DFT results

## In(101) on top of MoB(112) (α-MoB type)
r²SCAN+rVV10 results
work of separation: 2.06 J/m²
work of adhesion (at most twice the metal's surface energy): 1.03 J/m²
contact angle: 0 degrees
spacing: 2.05 Å

## hexagonal ZrTe(10-10)/tetragonal CaMoO4(001) interface
r²SCAN+rVV10 results
remark: this method failed a lab check: work of separation
work of separation: 0.39 J/m²

## RuAl(110) on top of SiC(10−10) (4H structure)
r²SCAN+rVV10 results
remark: this method failed its lab check
work of separation: 3.27 J/m²
work of adhesion (at most twice the metal's surface energy): 3.27 J/m²
contact angle: 78 degrees

## tetragonal K2HgO2(001)/cubic TiNiSn(100) interface
r²SCAN+rVV10 results
work of separation: 0.67 J/m²
shortest distance across: 1.89 Å
interface dipole: -3.20 eV

## orthorhombic BiNbO4(010)/rhombohedral Al6Ge5(10-11) interface
r²SCAN+rVV10 results
work of separation: 2.11 J/m²
shortest distance across: 1.76 Å
interface dipole: -1.60 eV

## Ni(001) on top of BaO-terminated BaZrO3(001) (cubic perovskite type)
r²SCAN+rVV10 results
remark: this method failed a lab check: a work of adhesion's change between two substrates
work of separation: 1.14 J/m²
work of adhesion (at most twice the metal's surface energy): 1.14 J/m²
contact angle: 127 degrees

## cubic Nb(100)/cubic PbS(100) interface
r²SCAN+rVV10 results
remark: this method failed a lab check: work of separation
work of separation: 2.56 J/m²

## Ru(0001) on top of C(110) (diamond structure)
r²SCAN+rVV10 results
remark: this method failed its lab check
work of separation: 5.15 J/m²
work of adhesion (at most twice the metal's surface energy): 5.15 J/m²
contact angle: 54 degrees

## orthorhombic Cu3Sn(001)/tetragonal AlGaAs2(001) [zincblende (100)] interface
r²SCAN+rVV10 results
remark: this method failed a lab check: work of separation
work of separation: 1.16 J/m²

## tetragonal AlInAs2(112) [zincblende (110)]/tetragonal CdSnAs2(110) interface, fit 3
r²SCAN+rVV10 results
work of separation: 1.46 J/m²
shortest distance across: 2.44 Å
interface dipole: 0.04 eV

## Fm-3m Rh2P(111) on P-3m1 PtSe2(0001)
r²SCAN+rVV10 results
work of separation: 1.60 J/m²
shortest distance across: 2.43 Å
contact potential: -0.31 eV

## CuPd(110) on RuO2(101) (rutile structure)
r²SCAN+rVV10 results
work of separation: 1.90 J/m²
work of adhesion (at most twice the metal's surface energy): 1.90 J/m²
contact angle: 92 degrees
spacing: 1.71 Å

## Au(111) on top of Sb2O3(100) (valentinite type)
r²SCAN+rVV10 results
remark: this method failed a lab check: a work of adhesion's change between two substrates
work of separation: 0.50 J/m²
work of adhesion (at most twice the metal's surface energy): 0.50 J/m²
contact angle: 127 degrees

## trigonal Te(10-10)/cubic HfO2(110) interface
r²SCAN+rVV10 results
work of separation: 0.50 J/m²
shortest distance across: 2.54 Å
interface dipole: 0.04 eV

## orthorhombic Pb3O4(100)/tetragonal AlInAs2(100) [zincblende (110)] interface
r²SCAN+rVV10 results
work of separation: 1.58 J/m²
shortest distance across: 1.71 Å
interface dipole: 0.41 eV

## hexagonal LaCu2(10-11)/tetragonal Fe2B(101) interface
r²SCAN+rVV10 results
work of separation: 2.90 J/m²
shortest distance across: 2.07 Å
contact potential: -1.39 eV

## tetragonal HgCdTe2(001) [zincblende (100)]/orthorhombic SrSi6N8(100) interface
r²SCAN+rVV10 results
work of separation: 0.64 J/m²
shortest distance across: 2.05 Å
interface dipole: -0.99 eV

## cubic FeCo(110)/cubic HoTl(100) interface
r²SCAN+rVV10 results
work of separation: 3.46 J/m²
shortest distance across: 2.55 Å
contact potential: 1.47 eV

## hexagonal MnBi(10-10)/cubic ZnTe(110) interface
r²SCAN+rVV10 results
remark: this method failed a lab check: work of separation
work of separation: 0.81 J/m²

## R-3m LaCuO2(01-12) on Pca21 CoAsS(010)
r²SCAN+rVV10 results
work of separation: 0.83 J/m²
shortest distance across: 2.05 Å
interface dipole: -1.10 eV

## rhombohedral Bi(0001)/cubic CeO2(111) interface
r²SCAN+rVV10 results
remark: this method failed a lab check: work of separation
work of separation: 0.40 J/m²

## cubic ZrN(100)/orthorhombic Cs2S3(110) interface
r²SCAN+rVV10 results
remark: this method failed a lab check: work of separation
work of separation: 0.43 J/m²

## TiAl(101) on top of ZnGa2O4(001) (spinel type)
r²SCAN+rVV10 results
remark: this method failed its lab check
work of separation: 1.63 J/m²
work of adhesion (at most twice the metal's surface energy): 1.63 J/m²
contact angle: 102 degrees

## Ag(111) on top of InTaO4(010) (wolframite type)
r²SCAN+rVV10 results
remark: this method failed a lab check: a work of adhesion's change between two substrates
work of separation: 1.01 J/m²
work of adhesion (at most twice the metal's surface energy): 1.01 J/m²
contact angle: 100 degrees

## Fe(110) on top of KBr(110) (rock salt type)
r²SCAN+rVV10 results
remark: this method failed a lab check: a work of adhesion's change between two substrates
work of separation: 0.61 J/m²
work of adhesion (at most twice the metal's surface energy): 0.61 J/m²
contact angle: 142 degrees

## Pm-3n Cr3Si(100) on I4/mmm Ba2ZrS4(001)
r²SCAN+rVV10 results
remark: this method failed a lab check: work of separation
work of separation: 1.50 J/m²

## Fm-3m NbN(100) on Cmcm NiB(010)
r²SCAN+rVV10 results
work of separation: 2.08 J/m²
shortest distance across: 2.03 Å
contact potential: -1.94 eV

## cubic YPt2(100)/tetragonal Sr2ZnN2(001) interface
r²SCAN+rVV10 results
remark: this method failed a lab check: work of separation
work of separation: 1.89 J/m²

## cubic LiGa(100)/hexagonal AlN(10-10) interface
r²SCAN+rVV10 results
remark: this method failed a lab check: work of separation
work of separation: 1.46 J/m²

## monoclinic Hf2Te(100)/orthorhombic NiGe(001) interface
r²SCAN+rVV10 results
work of separation: 2.09 J/m²
shortest distance across: 2.63 Å
contact potential: -0.44 eV

## orthorhombic As2O5(110)/orthorhombic P(010) interface
r²SCAN+rVV10 results
work of separation: 0.37 J/m²
shortest distance across: 1.62 Å
interface dipole: 1.69 eV

## Sc(0001) on C-ended Ti3AlC(001) (antiperovskite structure)
r²SCAN+rVV10 results
work of separation: 3.31 J/m²
work of adhesion (at most twice the metal's surface energy): 3.00 J/m²
contact angle: 0 degrees
spacing: 2.09 Å